{"compound": "NiMnP", "space_group": "No. 11", "method": "r2SCAN", "average Bader volume per Mn atom [Å^3]": 10.2, "average Bader volume per Ni atom [Å^3]": 10.7, "average Bader volume per P atom [Å^3]": 15.3}
{"compound": "Zn2TlRb2F7", "space_group": "No. 139", "method": "r2SCAN", "average volume per atom [Å3/atom]": 15.6}
{"compound": "Sr4AlSn3", "space_group": "Pmm2", "method": "r2SCAN", "unscreened intraband plasma energy [eV]": 2.06, "minimum Drude plasma frequency over polarization directions [eV]": 0.59, "lowest plasmon excitation energy [eV]": 10.94, "solar-weighted absorptance of an optically thick sample [%]": 59, "luminous transmittance of a 10 nm thick film [%]": 27, "hyperbolic bandwidth [eV]": 0.40}
{"compound": "Sm10S19", "space_group": "No. 86", "method": "r2SCAN", "shortest S–S distance [angstrom]": 2.15, "minimum Sm–S interatomic distance [angstrom]": 2.82}
{"compound": "LiAgIrF6", "space_group": "C2/c", "method": "r2SCAN", "avg. Bader charge (Li) [e]": 0.92, "avg. Bader charge (Ag) [e]": 0.91, "avg. Bader charge (Ir) [e]": 2.11, "avg. Bader charge (F) [e]": -0.66}
{"compound": "Ga2Ir2Sr", "space_group": "No. 129", "method": "r2SCAN", "DOS(EF) (with SOC) [per eV per atom]": 0.35}
{"compound": "NpMgBr6", "space_group": "No. 12", "method": "r2SCAN+rVV10 shifted to the HSE06 gap", "direct optical absorption onset E_onset at 1 μm⁻¹ [eV]": 2.98, "theoretical excess of the optical onset over the energy gap [eV]": 0.22, "direct optical absorption onset E_onset at 10 μm⁻¹ [eV]": 3.42, "α at 589 nm (direct transitions only) [per μm]": 0.00, "ideal solar cell efficiency for a 0.5 μm thick absorber with direct absorption only [%]": 4.1}
{"compound": "Sr2PbI6", "space_group": "C2/m", "method": "HSE06", "theoretical Eg [eV]": 3.62}